Computed values

Calculations on the asymmetric 46.4° grain boundary (12 -11 5)/(16 -3 -5) (Σ29) in bcc W with r²SCAN + Landauer transport (remark: this method missed its lab check) yield an areal resistance of 1.55 fΩ m², a mean electron reflectivity seen from the (12 -11 5) grain of 55.5 %, a mean electron reflectivity seen from the (16 -3 -5) grain of 57.5 % and a specific Landauer conductance (per unit area) of 0.3656 ×10¹⁵ S/m².
With LAK on r²SCAN geometries, we obtain for a Ga atom (bonded to 5 O; 2.92 Å from the defect) at an O vacancy holding one H (charge +1; as H on metal; the missing O was bonded to 1 In and 2 Zn; nearest metals Zn at 1.5 Å, Zn at 1.6 Å, In at 2.5 Å, Ga at 2.9 Å and Zn at 3.4 Å) in a-InGaZnO4 at a low density of 5.53 g/cm³ (remark: such values missed their lab check; a learned potential made the glass) a nuclear quadrupole coupling constant C_Q of ⁷¹Ga of 26.7 MHz.
Calculations on Ru_Hf in monoclinic HfO2 (growth conditions chosen to minimise the dopant's formation energy, chemical potentials of 0 eV (Ru) and -7.82 eV (Hf) referenced to the elements) with r²SCAN with HSE06 band edges (remark: not converged with the cell's size; not checked against measurements) yield a formation energy at the VBM for charge state +3 of -1.37 eV.
Calculations on the reaction N-H* + Hf(NEtMe)4 → N-Hf(NEtMe)3* + HNEtMe (first ligand exchange) on AlN(10-10), with one NH2 on each top Al and one H on each top N (0.93 nm² cell) with transition-state theory on ωB97M-V//r²SCAN+rVV10 (remark: r2SCAN+rVV10 missed its lab check on barriers; crowded by its periodic images) yield a log10 of the rate constant in s⁻¹ from the adsorbed state at 100 °C of 2.8, a log10 of the rate constant in s⁻¹ from the adsorbed state at 200 °C of 4.9, a log10 of the rate constant in s⁻¹ from the adsorbed state at 300 °C of 6.3 and a log10 of the rate constant in s⁻¹ from the adsorbed state at 400 °C of 7.3.
Calculations on a C atom (bonded to 2 H, C and S) of intact adsorbed EtSH on bare Ge(100) in the p(2×2) buckled-dimer reconstruction (0.78 nm⁻² coverage) with PBEsol ΔSCF on r²SCAN+rVV10 geometries (remark: not checked against measurements; less sure, as electrons probably drifted into a level that the hole pulls down) yield a core-level C 1s binding-energy shift (relative to C bonded to 2 H, C and S in gaseous EtSH) of -1.14 eV.
Calculations on an O atom (bonded to 1 In and 3 Zn; 3.47 Å from the defect) at an O vacancy holding one H (charge +1; as H on metal; the missing O was bonded to 1 In and 3 Zn; nearest metals Zn at 1.9 Å, Zn at 1.9 Å, Zn at 2.5 Å, In at 2.7 Å and In at 3.3 Å) in amorphous ternary oxide containing indium and zinc in a mole ratio of 1 to 3 with DFT (r2SCAN) (remark: such values missed their lab check; a learned potential made the glass; the structure isn't a minimum in HSE06) yield a C_Q (e²qQ/h) of ¹⁷O of -1.77 MHz and a ηQ of 0.87.
With ωB97M-V//ωB97X-D3(BJ), we obtain for the gas-phase dissociative ionization e⁻ + AgMe → Ag + CH3⁺ + 2 e⁻ (remark: not checked against measurements) a minimum energy thermochemically required for the reaction at 0 K of 11.60 eV.
With ωB97M-V/C-PCM//B3LYP-D4, we obtain for Si–O bond cleavage in Si(OSiH3)2F-OSiH3 (a cluster model of SiO2) by H2O2 in aqueous solution with the reagent's O–O bond left intact (3 additional explicit water molecules, 1 M etchant, associative mechanism) (remark: this method missed its lab check) an effective activation Gibbs energy at 25 °C (maximum rise above the lowest preceding minimum, reactants included) of 80.9 kJ/mol and a log10 of the pseudo-first-order Eyring rate constant per bond in s⁻¹ at 25 °C and 1 mol/L etchant of -1.4.